| Crystal | Symmetry | System | Functional | Energy of defect formation with the Fermi level at the gap centre [eV] |
|---|---|---|---|---|
| YWN₃ | P2₁/m | H interstitial defect, at the chemical potential limit most favorable to the defect | r²SCAN with HSE06 band edges | 0.20 |